First-principles data

1. KAu2SbS4 in I222: DFT-r2SCAN r2SCAN gap without the coupling 1.16 eV
2. KTl2AsCl6 in R-3: DFT-r2SCAN r2SCAN gap without the coupling 3.63 eV
3. RbKGa2H8 in R-3: DFT-r2SCAN r2SCAN gap without the coupling 5.39 eV
4. Ca2NiC4 in Ibam: DFT-r2SCAN r2SCAN gap without the coupling 0.10 eV
5. C11H12N2O9 in P-1: DFT-r2SCAN r2SCAN gap without the coupling 2.14 eV
6. K3La2YS6 in C2/m: DFT-r2SCAN r2SCAN gap without the coupling 2.90 eV
7. Pb5Bi17O23(PO4)5 in Cm: DFT-r2SCAN r2SCAN gap without the coupling 3.02 eV
8. C13H14BrN3O2 in P-1: DFT-r2SCAN r2SCAN gap without the coupling 3.43 eV
9. RbPaSe2S in P4/mmm: DFT-r2SCAN r2SCAN gap without the coupling 1.09 eV
10. KSr2TaO5 in Immm: DFT-r2SCAN r2SCAN gap without the coupling 3.91 eV
11. GaAlN2 in Pmc2_1: DFT-r2SCAN r2SCAN gap without the coupling 3.56 eV
12. Rb3SbO4 in I-42m: DFT-r2SCAN r2SCAN gap without the coupling 3.05 eV
13. KSb2(PO4)(SO4)2 in P-1: DFT-r2SCAN r2SCAN gap without the coupling 4.77 eV
14. MnAl2H5 in I4mm: DFT-r2SCAN r2SCAN gap without the coupling 0.96 eV
15. Fr3RbTe2O8 in P-3m1: DFT-r2SCAN r2SCAN gap without the coupling 3.57 eV
16. LaAgSbF in P4/nmm: DFT-r2SCAN r2SCAN gap without the coupling 0.10 eV
17. C6H6BIO2 in P-1: DFT-r2SCAN r2SCAN gap without the coupling 3.53 eV
18. Rb2(HF)(BF4)F in Cm: DFT-r2SCAN r2SCAN gap without the coupling 7.62 eV
19. Cd3SnBr8 in R-3m: DFT-r2SCAN r2SCAN gap without the coupling 2.18 eV
20. C21H24O8S2 in P1: DFT-r2SCAN r2SCAN gap without the coupling 4.01 eV
21. C6H10N8O12Sr in C2/c: DFT-r2SCAN r2SCAN gap without the coupling 2.23 eV
22. AlP3O9 in Cc: DFT-r2SCAN r2SCAN gap without the coupling 6.62 eV
23. C10H7O5W in P-1: DFT-r2SCAN r2SCAN gap without the coupling 2.18 eV
24. SrCd2F6 in P-31m: DFT-r2SCAN r2SCAN gap without the coupling 4.76 eV
25. YAuTe2 in Ima2: DFT-r2SCAN r2SCAN gap without the coupling 0.25 eV
26. magnesium sulfite in P2_1/c: DFT-r2SCAN r2SCAN gap without the coupling 5.34 eV
27. tin(II) phosphate in C2/c: DFT-r2SCAN r2SCAN gap without the coupling 2.74 eV
28. NaBaScBr6 in P-31c: DFT-r2SCAN r2SCAN gap without the coupling 3.71 eV
29. calcium-ferrite-type CaGa2O4 in Pnma: DFT-r2SCAN r2SCAN gap without the coupling 4.06 eV
30. Ga2TeSeS in Cc: DFT-r2SCAN r2SCAN gap without the coupling 2.07 eV
31. HgZnO2 in R-3m: DFT-r2SCAN r2SCAN gap without the coupling 1.06 eV
32. Ba2CaSnS4 in P2/m: DFT-r2SCAN r2SCAN gap without the coupling 1.67 eV